Calculated properties

Task: estimate the r2SCAN with semicore states result for an O atom (bonded to 1 Ga and 2 Zn at 1.80 to 1.95 Å) in a-InGaZnO4 (low density, 5.53 g/cc) (quenched, defect-free, sample ID 5) (remark: such values missed their lab check; a learned potential made the glass).
Answer: electric quadrupole coupling constant C_Q of the O-17 nucleus 5.11 MHz